Relaxed structures from a DFT study of a neutral S atom on As's site in clean GaAs(001)-β2(2×4)

They can include metastable forms and reference structures, such as a clean host or a free molecule. Learned potentials proposed many of the starting structures, and made any amorphous part.

A slab (As87Ga76H24S, net moment 1 μB), relaxed in r2SCAN+rVV10 with the first 56 atoms held:
188
Lattice="15.9741 0 0 0 15.9741 0 0 0 27.5" pbc="T T F"
H 0.833 0 6
H 3.16 0 6
H 7.154 0 6
H 8.82 0 6
H 11.147 0 6
H 15.141 0 6
H 3.16 3.994 6
H 4.827 3.994 6
H 7.154 3.994 6
H 11.147 3.994 6
H 12.814 3.994 6
H 15.141 3.994 6
H 0.833 7.987 6
H 3.16 7.987 6
H 7.154 7.987 6
H 8.82 7.987 6
H 11.147 7.987 6
H 15.141 7.987 6
H 3.16 11.981 6
H 4.827 11.981 6
H 7.154 11.981 6
H 11.147 11.981 6
H 12.814 11.981 6
H 15.141 11.981 6
As 1.997 0 6.994
As 5.99 0 6.994
As 9.984 0 6.994
As 13.977 0 6.994
As 1.997 3.994 6.994
As 5.99 3.994 6.994
As 9.984 3.994 6.994
As 13.977 3.994 6.994
As 1.997 7.987 6.994
As 5.99 7.987 6.994
As 9.984 7.987 6.994
As 13.977 7.987 6.994
As 1.997 11.981 6.994
As 5.99 11.981 6.994
As 9.984 11.981 6.994
As 13.977 11.981 6.994
Ga 1.997 1.997 8.406
Ga 5.99 1.997 8.406
Ga 9.984 1.997 8.406
Ga 13.977 1.997 8.406
Ga 1.997 5.99 8.406
Ga 5.99 5.99 8.406
Ga 9.984 5.99 8.406
Ga 13.977 5.99 8.406
Ga 1.997 9.984 8.406
Ga 5.99 9.984 8.406
Ga 9.984 9.984 8.406
Ga 13.977 9.984 8.406
Ga 1.997 13.977 8.406
Ga 5.99 13.977 8.406
Ga 9.984 13.977 8.406
Ga 13.977 13.977 8.406
As 0.019 2.022 9.823
As 4.007 1.957 9.829
As 8.013 2.025 9.83
As 12.001 1.953 9.822
As 0.02 5.964 9.812
As 4.015 6.032 9.809
As 8.004 5.959 9.809
As 12 6.035 9.812
As 4.008 9.943 9.829
As 12.001 9.939 9.822
As 0.02 10.007 9.823
As 8.013 10.01 9.83
As 8.004 13.947 9.808
As 0.02 13.953 9.812
As 4.015 14.02 9.808
As 12 14.024 9.811
Ga 0.097 3.999 11.243
Ga 4.038 4.008 11.186
Ga 12.038 4 11.175
Ga 0.046 7.978 11.224
Ga 8.051 7.97 11.216
Ga 0.1 11.986 11.238
Ga 4.037 11.995 11.184
Ga 12.04 11.988 11.171
Ga 0.049 15.969 11.224
Ga 8.049 15.959 11.214
Ga 8.105 4.007 11.255
Ga 4.092 7.972 11.281
Ga 12.09 7.98 11.287
Ga 8.102 11.994 11.251
Ga 4.091 15.96 11.279
Ga 12.091 15.969 11.286
As 2.075 4.027 12.643
As 6.054 3.99 12.588
As 10.096 4.025 12.647
As 14.038 4.014 12.592
As 2.075 12.018 12.641
As 6.053 11.978 12.586
As 10.095 12.014 12.639
As 14.041 11.997 12.586
As 2.058 7.954 12.654
As 6.085 7.982 12.68
As 10.052 7.952 12.656
As 14.07 7.964 12.705
As 2.06 15.946 12.657
As 10.05 15.942 12.652
As 6.084 15.97 12.678
As 14.071 15.957 12.702
Ga 2.099 2.017 14
Ga 6.071 2.028 14.044
Ga 10.034 2.009 13.998
Ga 14.048 2.046 14.027
Ga 6.069 5.95 14.04
Ga 2.091 10.003 13.988
Ga 6.069 10.015 14.041
Ga 10.036 10 13.989
Ga 14.049 10.03 14.022
Ga 6.066 13.938 14.035
Ga 14.04 5.937 14.107
Ga 1.998 5.971 14.132
Ga 10.14 5.97 14.138
Ga 14.054 13.924 14.091
Ga 2.004 13.963 14.131
Ga 10.13 13.959 14.127
As 0.118 2.048 15.374
As 12.012 2.032 15.378
As 4.073 2.053 15.446
As 8.064 2.059 15.443
As 8.072 5.914 15.449
As 0.117 10.034 15.372
As 4.062 10.041 15.432
As 8.069 10.032 15.437
As 12.012 10.016 15.372
As 8.067 13.913 15.448
As 4.064 5.934 15.45
As 4.067 13.93 15.453
As 0.002 5.954 15.61
As 12.124 5.956 15.631
As 0.006 13.944 15.606
As 12.129 13.944 15.603
Ga 8.083 0 16.731
Ga 4.031 7.992 16.728
Ga 8.113 7.966 16.732
Ga 4.057 0.006 16.752
Ga 12.305 0.113 16.831
Ga 15.805 0.124 16.826
Ga 15.792 8.11 16.823
Ga 12.273 8.117 16.856
Ga 12.179 3.853 17.009
Ga 15.879 3.871 16.988
Ga 4.126 3.996 16.97
Ga 8.051 3.995 16.983
Ga 12.223 11.854 16.969
Ga 15.887 11.862 16.981
Ga 4.113 11.981 16.954
Ga 8.023 11.97 16.954
As 6.069 8.023 18.024
As 1.966 0.019 18.097
As 6.074 0.014 18.079
As 1.954 8 18.097
As 10.153 7.956 18.11
As 10.168 15.962 18.084
As 14.057 0.703 18.442
As 2.079 3.981 18.402
As 10.046 3.98 18.425
As 14.052 8.699 18.443
As 2.076 11.977 18.396
As 10.06 11.97 18.4
As 14.047 3.228 18.504
As 6.091 3.986 18.51
As 14.051 11.224 18.499
As 6.069 11.989 18.494
Ga 9.478 1.842 19.444
Ga 2.656 6.13 19.441
Ga 9.459 9.831 19.414
Ga 2.665 14.123 19.444
Ga 9.466 14.111 19.446
Ga 2.688 1.856 19.475
Ga 2.667 9.849 19.461
Ga 6.006 6.231 19.635
Ga 6.028 9.781 19.698
Ga 6.07 14.198 19.728
Ga 6.083 1.777 19.761
Ga 9.997 6.137 19.778
S 7.96 6.825 20.904
As 8.037 1.237 21.249
As 4.144 6.733 21.219
As 7.982 9.148 21.193
As 4.125 9.241 21.243
As 4.123 14.708 21.24
As 8.016 14.706 21.241
As 4.134 1.242 21.265

A slab (As87Ga76H24S, net moment 1 μB), relaxed in r2SCAN+rVV10 with the first 56 atoms held:
188
Lattice="15.9741 0 0 0 15.9741 0 0 0 27.5" pbc="T T F"
H 0.833 0 6
H 3.16 0 6
H 7.154 0 6
H 8.82 0 6
H 11.147 0 6
H 15.141 0 6
H 3.16 3.994 6
H 4.827 3.994 6
H 7.154 3.994 6
H 11.147 3.994 6
H 12.814 3.994 6
H 15.141 3.994 6
H 0.833 7.987 6
H 3.16 7.987 6
H 7.154 7.987 6
H 8.82 7.987 6
H 11.147 7.987 6
H 15.141 7.987 6
H 3.16 11.981 6
H 4.827 11.981 6
H 7.154 11.981 6
H 11.147 11.981 6
H 12.814 11.981 6
H 15.141 11.981 6
As 1.997 0 6.994
As 5.99 0 6.994
As 9.984 0 6.994
As 13.977 0 6.994
As 1.997 3.994 6.994
As 5.99 3.994 6.994
As 9.984 3.994 6.994
As 13.977 3.994 6.994
As 1.997 7.987 6.994
As 5.99 7.987 6.994
As 9.984 7.987 6.994
As 13.977 7.987 6.994
As 1.997 11.981 6.994
As 5.99 11.981 6.994
As 9.984 11.981 6.994
As 13.977 11.981 6.994
Ga 1.997 1.997 8.406
Ga 5.99 1.997 8.406
Ga 9.984 1.997 8.406
Ga 13.977 1.997 8.406
Ga 1.997 5.99 8.406
Ga 5.99 5.99 8.406
Ga 9.984 5.99 8.406
Ga 13.977 5.99 8.406
Ga 1.997 9.984 8.406
Ga 5.99 9.984 8.406
Ga 9.984 9.984 8.406
Ga 13.977 9.984 8.406
Ga 1.997 13.977 8.406
Ga 5.99 13.977 8.406
Ga 9.984 13.977 8.406
Ga 13.977 13.977 8.406
As 0.02 2.018 9.822
As 4.007 1.956 9.829
As 8.013 2.024 9.829
As 12.001 1.952 9.822
As 0.02 5.965 9.812
As 4.015 6.033 9.808
As 8.004 5.961 9.809
As 12 6.037 9.811
As 4.008 9.944 9.829
As 12.001 9.941 9.823
As 0.02 10.008 9.823
As 8.013 10.012 9.83
As 0.02 13.95 9.812
As 8.004 13.946 9.809
As 4.015 14.019 9.808
As 12 14.023 9.811
Ga 0.1 3.997 11.238
Ga 4.037 4.009 11.184
Ga 12.04 4.001 11.171
Ga 0.046 7.981 11.224
Ga 8.051 7.973 11.216
Ga 0.097 11.985 11.244
Ga 4.037 11.996 11.186
Ga 12.038 11.989 11.175
Ga 0.05 15.964 11.224
Ga 8.049 15.958 11.214
Ga 8.102 4.007 11.251
Ga 4.092 7.974 11.281
Ga 12.091 7.982 11.287
Ga 8.104 11.993 11.255
Ga 4.091 15.96 11.28
Ga 12.091 15.968 11.286
As 2.075 4.023 12.641
As 6.053 3.995 12.587
As 10.095 4.025 12.639
As 14.042 4.013 12.584
As 2.074 12.013 12.644
As 6.053 11.982 12.588
As 10.096 12.014 12.646
As 14.038 11.997 12.592
As 2.058 7.954 12.654
As 6.085 7.985 12.68
As 10.052 7.956 12.655
As 14.069 7.973 12.705
As 2.061 15.936 12.657
As 10.05 15.939 12.653
As 6.084 15.969 12.679
As 14.072 15.954 12.702
Ga 2.097 2.008 13.993
Ga 6.066 2.031 14.036
Ga 10.037 2.011 13.988
Ga 14.054 2.046 14.018
Ga 6.07 5.954 14.042
Ga 2.09 9.999 13.994
Ga 6.067 10.019 14.04
Ga 10.047 9.999 13.998
Ga 14.039 10.034 14.036
Ga 6.071 13.939 14.044
Ga 14.051 5.939 14.093
Ga 1.998 5.969 14.127
Ga 10.131 5.97 14.127
Ga 14.049 13.925 14.099
Ga 2.005 13.954 14.14
Ga 10.128 13.961 14.136
As 0.12 2.044 15.371
As 4.069 2.038 15.438
As 12.016 2.035 15.367
As 8.064 2.056 15.432
As 4.06 5.927 15.448
As 0.114 10.034 15.376
As 4.065 10.034 15.436
As 12.009 10.022 15.398
As 8.068 10.054 15.432
As 8.074 5.936 15.454
As 4.071 13.914 15.462
As 8.068 13.909 15.459
As 0.003 5.955 15.608
As 12.127 5.961 15.604
As 0.004 13.939 15.611
As 12.126 13.946 15.611
Ga 8.082 0.002 16.731
Ga 4.029 7.983 16.729
Ga 8.111 8.01 16.731
Ga 12.303 0.122 16.826
Ga 15.806 0.121 16.825
Ga 15.788 8.111 16.826
Ga 4.057 15.969 16.752
Ga 12.276 8.093 16.856
Ga 12.223 3.872 16.968
Ga 15.889 3.871 16.981
Ga 4.114 3.98 16.955
Ga 8.023 3.99 16.955
Ga 12.179 11.869 17.01
Ga 15.876 11.856 16.991
Ga 4.124 11.965 16.97
Ga 8.049 11.966 16.982
As 6.068 7.954 18.024
As 1.966 0.008 18.098
As 10.168 0.038 18.082
As 1.952 8 18.098
As 10.154 8.044 18.111
As 6.074 15.964 18.079
As 14.056 0.709 18.438
As 2.077 3.971 18.397
As 10.061 3.977 18.399
As 14.047 8.694 18.448
As 2.078 11.966 18.403
As 10.047 11.965 18.427
As 14.051 3.234 18.497
As 6.07 3.964 18.494
As 14.042 11.22 18.508
As 6.09 11.967 18.509
Ga 2.651 6.122 19.433
Ga 9.481 6.139 19.383
Ga 2.671 14.113 19.446
Ga 9.501 14.127 19.415
Ga 2.684 1.846 19.474
Ga 9.451 1.858 19.474
Ga 2.674 9.84 19.47
Ga 6.071 1.761 19.745
Ga 6.031 6.18 19.681
Ga 6.007 9.729 19.65
Ga 6.084 14.182 19.744
Ga 9.988 9.83 19.812
S 7.952 9.122 20.929
As 4.12 6.704 21.22
As 7.993 6.796 21.17
As 4.154 9.213 21.242
As 4.127 14.702 21.242
As 8.046 14.705 21.224
As 4.132 1.235 21.263
As 8.011 1.236 21.263

A slab (As87Ga76H24S, net moment 1 μB), relaxed in r2SCAN+rVV10 with the first 56 atoms held:
188
Lattice="15.9741 0 0 0 15.9741 0 0 0 27.5" pbc="T T F"
H 0.833 0 6
H 3.16 0 6
H 7.154 0 6
H 8.82 0 6
H 11.147 0 6
H 15.141 0 6
H 3.16 3.994 6
H 4.827 3.994 6
H 7.154 3.994 6
H 11.147 3.994 6
H 12.814 3.994 6
H 15.141 3.994 6
H 0.833 7.987 6
H 3.16 7.987 6
H 7.154 7.987 6
H 8.82 7.987 6
H 11.147 7.987 6
H 15.141 7.987 6
H 3.16 11.981 6
H 4.827 11.981 6
H 7.154 11.981 6
H 11.147 11.981 6
H 12.814 11.981 6
H 15.141 11.981 6
As 1.997 0 6.994
As 5.99 0 6.994
As 9.984 0 6.994
As 13.977 0 6.994
As 1.997 3.994 6.994
As 5.99 3.994 6.994
As 9.984 3.994 6.994
As 13.977 3.994 6.994
As 1.997 7.987 6.994
As 5.99 7.987 6.994
As 9.984 7.987 6.994
As 13.977 7.987 6.994
As 1.997 11.981 6.994
As 5.99 11.981 6.994
As 9.984 11.981 6.994
As 13.977 11.981 6.994
Ga 1.997 1.997 8.406
Ga 5.99 1.997 8.406
Ga 9.984 1.997 8.406
Ga 13.977 1.997 8.406
Ga 1.997 5.99 8.406
Ga 5.99 5.99 8.406
Ga 9.984 5.99 8.406
Ga 13.977 5.99 8.406
Ga 1.997 9.984 8.406
Ga 5.99 9.984 8.406
Ga 9.984 9.984 8.406
Ga 13.977 9.984 8.406
Ga 1.997 13.977 8.406
Ga 5.99 13.977 8.406
Ga 9.984 13.977 8.406
Ga 13.977 13.977 8.406
As 0.021 2.026 9.825
As 4.007 1.959 9.829
As 8.014 2.026 9.829
As 12 1.957 9.824
As 0.021 5.964 9.813
As 4.015 6.031 9.808
As 8.004 5.958 9.808
As 11.998 6.036 9.812
As 4.008 9.942 9.828
As 12 9.937 9.823
As 0.021 10.005 9.823
As 8.014 10.009 9.829
As 0.022 13.95 9.813
As 8.004 13.947 9.806
As 4.014 14.019 9.806
As 11.998 14.021 9.812
Ga 0.102 4.004 11.25
Ga 4.038 4.01 11.188
Ga 12.033 4.005 11.182
Ga 0.045 7.977 11.225
Ga 8.054 7.969 11.213
Ga 0.104 11.982 11.242
Ga 4.036 11.995 11.181
Ga 8.105 11.993 11.248
Ga 12.034 11.984 11.175
Ga 0.047 15.969 11.218
Ga 8.051 15.959 11.21
Ga 8.107 4.008 11.256
Ga 4.093 7.971 11.278
Ga 12.089 7.98 11.289
Ga 4.09 15.961 11.276
Ga 12.09 15.969 11.282
As 6.056 3.99 12.588
As 14.038 4.015 12.591
As 2.082 12.007 12.649
As 6.054 11.982 12.578
As 10.088 12.004 12.649
As 14.041 11.998 12.581
As 2.057 15.945 12.648
As 10.051 15.942 12.647
As 2.082 4.034 12.655
As 10.089 4.033 12.66
As 10.048 7.948 12.66
As 2.061 7.952 12.655
As 6.087 7.98 12.675
As 14.069 7.963 12.705
As 6.084 15.971 12.669
As 14.071 15.959 12.696
Ga 2.095 2.011 13.995
Ga 6.073 2.024 14.039
Ga 10.036 2.006 13.998
Ga 14.045 2.046 14.024
Ga 6.079 5.95 14.035
Ga 2.099 9.989 14.001
Ga 6.074 10.018 14.024
Ga 10.03 9.988 14.004
Ga 14.045 10.032 14.015
Ga 6.068 13.942 14.028
Ga 14.035 5.936 14.107
Ga 2.005 5.983 14.148
Ga 14.053 13.928 14.083
Ga 2 13.964 14.125
Ga 10.132 13.961 14.123
Ga 10.133 5.98 14.161
As 0.115 2.046 15.368
As 4.072 2.045 15.432
As 12.013 2.036 15.376
As 8.064 2.058 15.437
As 0.114 10.037 15.365
As 4.091 10.039 15.444
As 12.013 10.017 15.37
As 4.066 13.935 15.439
As 8.068 13.919 15.438
As 4.091 5.932 15.468
As 8.052 5.917 15.481
As 8.045 10.031 15.454
As -0.001 5.95 15.61
As 12.125 5.954 15.636
As 0.004 13.946 15.599
As 12.131 13.948 15.593
Ga 4.058 0.005 16.747
Ga 8.087 0.003 16.73
Ga 4.054 7.991 16.734
Ga 12.304 0.114 16.824
Ga 15.801 0.124 16.821
Ga 8.123 7.974 16.755
Ga 15.786 8.111 16.807
Ga 12.247 8.117 16.857
Ga 4.111 11.996 16.943
Ga 8.034 11.987 16.949
Ga 12.163 3.849 17.02
Ga 15.873 3.864 16.987
Ga 4.123 3.974 16.966
Ga 8.061 3.976 17.001
Ga 12.218 11.862 16.961
Ga 15.879 11.865 16.972
S 6.07 7.997 18.048
As 1.965 0.019 18.09
As 6.075 0.007 18.073
As 10.148 7.94 18.144
As 1.967 8 18.079
As 10.171 15.971 18.08
As 14.055 0.699 18.438
As 2.074 3.973 18.388
As 10.058 4.004 18.44
As 14.049 8.698 18.437
As 2.073 11.986 18.381
As 10.069 11.977 18.383
As 14.044 3.225 18.504
As 6.077 3.993 18.49
As 14.047 11.224 18.49
As 6.067 11.979 18.466
Ga 9.482 1.859 19.431
Ga 2.634 6.118 19.427
Ga 9.456 9.845 19.412
Ga 2.67 9.859 19.426
Ga 2.667 14.128 19.439
Ga 9.475 14.114 19.433
Ga 2.686 1.855 19.471
Ga 6.118 6.199 19.722
Ga 6.07 9.788 19.711
Ga 6.074 14.193 19.73
Ga 6.083 1.78 19.751
Ga 9.951 6.135 19.835
As 8.038 1.242 21.233
As 4.137 6.732 21.162
As 7.985 6.769 21.207
As 4.14 9.226 21.184
As 7.979 9.257 21.193
As 4.123 14.706 21.236
As 8.024 14.707 21.231
As 4.135 1.241 21.258

A slab (As87Ga76H24S, net moment 1 μB), relaxed in r2SCAN+rVV10 with the first 56 atoms held:
188
Lattice="15.9741 0 0 0 15.9741 0 0 0 27.5" pbc="T T F"
H 0.833 0 6
H 3.16 0 6
H 7.154 0 6
H 8.82 0 6
H 11.147 0 6
H 15.141 0 6
H 3.16 3.994 6
H 4.827 3.994 6
H 7.154 3.994 6
H 11.147 3.994 6
H 12.814 3.994 6
H 15.141 3.994 6
H 0.833 7.987 6
H 3.16 7.987 6
H 7.154 7.987 6
H 8.82 7.987 6
H 11.147 7.987 6
H 15.141 7.987 6
H 3.16 11.981 6
H 4.827 11.981 6
H 7.154 11.981 6
H 11.147 11.981 6
H 12.814 11.981 6
H 15.141 11.981 6
As 1.997 0 6.994
As 5.99 0 6.994
As 9.984 0 6.994
As 13.977 0 6.994
As 1.997 3.994 6.994
As 5.99 3.994 6.994
As 9.984 3.994 6.994
As 13.977 3.994 6.994
As 1.997 7.987 6.994
As 5.99 7.987 6.994
As 9.984 7.987 6.994
As 13.977 7.987 6.994
As 1.997 11.981 6.994
As 5.99 11.981 6.994
As 9.984 11.981 6.994
As 13.977 11.981 6.994
Ga 1.997 1.997 8.406
Ga 5.99 1.997 8.406
Ga 9.984 1.997 8.406
Ga 13.977 1.997 8.406
Ga 1.997 5.99 8.406
Ga 5.99 5.99 8.406
Ga 9.984 5.99 8.406
Ga 13.977 5.99 8.406
Ga 1.997 9.984 8.406
Ga 5.99 9.984 8.406
Ga 9.984 9.984 8.406
Ga 13.977 9.984 8.406
Ga 1.997 13.977 8.406
Ga 5.99 13.977 8.406
Ga 9.984 13.977 8.406
Ga 13.977 13.977 8.406
As 0.021 2.025 9.824
As 4.007 1.959 9.829
As 8.014 2.026 9.829
As 12 1.958 9.825
As 0.021 5.964 9.813
As 4.015 6.031 9.808
As 8.004 5.958 9.808
As 11.999 6.037 9.812
As 4.007 9.942 9.828
As 12 9.937 9.823
As 0.02 10.005 9.823
As 8.014 10.01 9.829
As 0.021 13.948 9.812
As 8.005 13.946 9.806
As 4.014 14.02 9.806
As 11.998 14.022 9.812
Ga 0.106 4.002 11.25
Ga 4.032 4.01 11.189
Ga 12.038 4.006 11.182
Ga 0.05 7.978 11.225
Ga 8.048 7.969 11.212
Ga 0.105 11.981 11.243
Ga 4.034 11.995 11.18
Ga 8.104 11.993 11.249
Ga 12.036 11.984 11.174
Ga 0.049 15.967 11.218
Ga 8.05 15.958 11.21
Ga 8.102 4.008 11.255
Ga 4.086 7.971 11.279
Ga 12.094 7.979 11.289
Ga 4.089 15.961 11.276
Ga 12.092 15.971 11.283
As 6.052 3.99 12.588
As 14.043 4.015 12.591
As 2.083 12.004 12.649
As 6.053 11.983 12.578
As 10.089 12.007 12.649
As 14.04 11.998 12.581
As 2.057 15.943 12.647
As 10.051 15.944 12.648
As 2.081 4.033 12.66
As 10.088 4.034 12.655
As 2.06 7.949 12.66
As 6.082 7.98 12.675
As 10.047 7.951 12.655
As 14.073 7.963 12.705
As 6.085 15.971 12.668
As 14.072 15.959 12.696
Ga 2.096 2.007 13.999
Ga 6.057 2.024 14.039
Ga 10.036 2.011 13.995
Ga 14.059 2.046 14.024
Ga 6.052 5.95 14.035
Ga 2.101 9.988 14.006
Ga 6.055 10.019 14.023
Ga 10.032 9.988 14
Ga 14.059 10.031 14.015
Ga 6.063 13.943 14.027
Ga 14.07 5.936 14.107
Ga 10.127 5.982 14.149
Ga 14.053 13.927 14.083
Ga 2 13.962 14.123
Ga 10.132 13.964 14.124
Ga 1.999 5.981 14.161
As 4.068 2.049 15.438
As 12.016 2.031 15.369
As 0.118 2.051 15.375
As 8.059 2.056 15.431
As 0.118 10.031 15.37
As 8.04 10.049 15.442
As 12.017 10.022 15.366
As 4.065 13.93 15.439
As 8.067 13.926 15.438
As 4.081 5.927 15.482
As 8.042 5.922 15.467
As 4.087 10.021 15.456
As 0.007 5.949 15.636
As 12.133 5.955 15.61
As 0.001 13.943 15.592
As 12.129 13.951 15.599
Ga 4.046 0.003 16.741
Ga 8.075 0.006 16.735
Ga 8.078 7.991 16.722
Ga 12.307 0.119 16.832
Ga 15.806 0.119 16.813
Ga 4.008 7.974 16.769
Ga 12.321 8.107 16.818
Ga 15.86 8.121 16.847
Ga 4.101 11.987 16.941
Ga 12.236 3.86 16.978
Ga 15.947 3.852 17.028
Ga 4.073 3.976 16.993
Ga 8.012 3.974 16.974
Ga 12.229 11.862 16.963
Ga 15.891 11.865 16.969
Ga 8.025 11.997 16.951
S 6.067 7.997 18.048
As 1.958 -0.001 18.083
As 6.064 0.008 18.073
As 10.163 0.018 18.086
As 1.978 7.939 18.149
As 10.16 8.001 18.074
As 14.061 0.699 18.438
As 2.082 4.009 18.441
As 10.065 3.972 18.39
As 14.065 8.699 18.437
As 2.07 11.978 18.381
As 10.065 11.986 18.383
As 14.061 3.224 18.502
As 6.055 3.993 18.49
As 14.055 11.225 18.49
As 6.065 11.979 18.465
Ga 2.654 1.862 19.43
Ga 9.49 6.118 19.42
Ga 2.677 9.845 19.41
Ga 9.463 9.86 19.426
Ga 2.66 14.115 19.431
Ga 9.468 14.128 19.44
Ga 9.451 1.854 19.471
Ga 6.012 6.199 19.722
Ga 6.064 9.788 19.711
Ga 6.063 14.193 19.73
Ga 6.055 1.781 19.751
Ga 2.168 6.135 19.842
As 4.098 1.242 21.231
As 7.995 6.732 21.162
As 4.142 6.769 21.202
As 7.994 9.226 21.185
As 4.155 9.257 21.19
As 4.112 14.707 21.228
As 8.013 14.706 21.239
As 8.003 1.242 21.26

A slab (As87Ga76H24S, net moment 1 μB), relaxed in r2SCAN+rVV10 with the first 56 atoms held:
188
Lattice="15.9741 0 0 0 15.9741 0 0 0 27.5" pbc="T T F"
H 0.833 0 6
H 3.16 0 6
H 7.154 0 6
H 8.82 0 6
H 11.147 0 6
H 15.141 0 6
H 3.16 3.994 6
H 4.827 3.994 6
H 7.154 3.994 6
H 11.147 3.994 6
H 12.814 3.994 6
H 15.141 3.994 6
H 0.833 7.987 6
H 3.16 7.987 6
H 7.154 7.987 6
H 8.82 7.987 6
H 11.147 7.987 6
H 15.141 7.987 6
H 3.16 11.981 6
H 4.827 11.981 6
H 7.154 11.981 6
H 11.147 11.981 6
H 12.814 11.981 6
H 15.141 11.981 6
As 1.997 0 6.994
As 5.99 0 6.994
As 9.984 0 6.994
As 13.977 0 6.994
As 1.997 3.994 6.994
As 5.99 3.994 6.994
As 9.984 3.994 6.994
As 13.977 3.994 6.994
As 1.997 7.987 6.994
As 5.99 7.987 6.994
As 9.984 7.987 6.994
As 13.977 7.987 6.994
As 1.997 11.981 6.994
As 5.99 11.981 6.994
As 9.984 11.981 6.994
As 13.977 11.981 6.994
Ga 1.997 1.997 8.406
Ga 5.99 1.997 8.406
Ga 9.984 1.997 8.406
Ga 13.977 1.997 8.406
Ga 1.997 5.99 8.406
Ga 5.99 5.99 8.406
Ga 9.984 5.99 8.406
Ga 13.977 5.99 8.406
Ga 1.997 9.984 8.406
Ga 5.99 9.984 8.406
Ga 9.984 9.984 8.406
Ga 13.977 9.984 8.406
Ga 1.997 13.977 8.406
Ga 5.99 13.977 8.406
Ga 9.984 13.977 8.406
Ga 13.977 13.977 8.406
As 0.02 2.022 9.824
As 4.007 1.956 9.829
As 8.013 2.024 9.828
As 12.003 1.952 9.822
As 0.02 5.967 9.813
As 4.015 6.034 9.809
As 8.003 5.961 9.807
As 12 6.037 9.81
As 4.007 9.944 9.829
As 12.002 9.941 9.822
As 0.019 10.008 9.823
As 8.013 10.013 9.829
As 0.019 13.946 9.814
As 8.004 13.946 9.808
As 4.015 14.015 9.81
As 12.001 14.022 9.812
Ga 0.101 4.002 11.242
Ga 4.034 4.009 11.183
Ga 8.099 4.007 11.248
Ga 12.044 4.001 11.169
Ga 0.048 7.983 11.225
Ga 8.045 7.973 11.211
Ga 4.035 11.992 11.193
Ga 12.041 11.987 11.177
Ga 0.054 15.964 11.219
Ga 8.049 15.958 11.212
Ga 4.088 7.976 11.282
Ga 12.093 7.983 11.283
Ga 0.096 11.981 11.25
Ga 8.101 11.994 11.254
Ga 4.09 15.958 11.278
Ga 12.095 15.967 11.285
As 2.075 4.027 12.646
As 6.052 3.995 12.584
As 10.096 4.022 12.631
As 14.041 4.021 12.592
As 10.05 7.957 12.644
As 6.054 11.979 12.594
As 10.095 12.018 12.641
As 14.036 11.99 12.603
As 10.053 15.939 12.647
As 2.057 7.955 12.659
As 6.083 7.988 12.679
As 14.069 7.976 12.707
As 2.072 12.008 12.653
As 2.061 15.936 12.656
As 6.084 15.967 12.673
As 14.079 15.953 12.697
Ga 2.102 2.009 13.992
Ga 6.063 2.027 14.03
Ga 10.04 2.009 13.982
Ga 14.066 2.044 14.013
Ga 6.057 5.955 14.034
Ga 2.088 9.995 14.009
Ga 10.037 10 13.983
Ga 6.071 13.941 14.044
Ga 2.001 5.973 14.136
Ga 10.126 5.97 14.108
Ga 14.053 5.951 14.101
Ga 6.063 10.016 14.051
Ga 14.038 10.026 14.052
Ga 14.058 13.927 14.099
Ga 2.007 13.956 14.142
Ga 10.129 13.964 14.135
As 0.126 2.042 15.372
As 4.073 2.042 15.436
As 8.066 2.047 15.417
As 12.025 2.029 15.352
As 8.073 5.919 15.436
As 0.11 10.023 15.396
As 4.065 10.034 15.449
As 11.984 10.033 15.401
As 8.078 10.065 15.439
As 4.063 5.937 15.458
As 4.071 13.919 15.459
As 8.071 13.906 15.454
As 0.003 5.955 15.617
As 12.109 5.962 15.602
As 0.008 13.933 15.618
As 12.132 13.953 15.6
Ga 4.062 -0.001 16.749
Ga 8.038 7.996 16.681
Ga 8.086 15.972 16.726
Ga 12.308 0.124 16.823
Ga 15.816 0.118 16.827
Ga 4.047 7.989 16.755
Ga 12.26 8.097 16.833
Ga 12.245 3.862 16.947
Ga 8.014 3.974 16.939
Ga 15.781 8.1 16.855
Ga 15.905 3.867 16.987
Ga 4.124 3.983 16.956
Ga 12.172 11.889 17.009
Ga 15.883 11.851 17.009
Ga 4.13 11.975 16.975
Ga 8.047 11.98 17.002
S 10.051 7.979 18.024
As 1.974 0.009 18.1
As 10.174 0.039 18.074
As 1.956 8.004 18.122
As 6.079 7.992 18.077
As 6.081 15.972 18.073
As 10.08 3.983 18.339
As 14.061 0.709 18.434
As 2.093 3.978 18.404
As 10.065 11.943 18.413
As 2.087 11.961 18.413
As 14.058 3.234 18.493
As 6.081 3.975 18.493
As 13.992 8.692 18.463
As 14.024 11.22 18.509
As 6.084 11.969 18.511
Ga 9.441 6.125 19.34
Ga 2.687 6.126 19.446
Ga 2.68 14.112 19.447
Ga 9.508 14.112 19.399
Ga 2.698 1.849 19.472
Ga 9.467 1.873 19.464
Ga 2.705 9.841 19.496
Ga 6.085 1.771 19.736
Ga 6.098 6.187 19.708
Ga 6.147 9.765 19.741
Ga 6.095 14.182 19.726
Ga 9.995 9.783 19.788
As 4.167 6.711 21.227
As 8.083 6.737 21.185
As 4.186 9.22 21.249
As 8.065 9.21 21.218
As 4.145 14.706 21.234
As 8.059 14.709 21.207
As 4.15 1.24 21.257
As 8.027 1.243 21.251
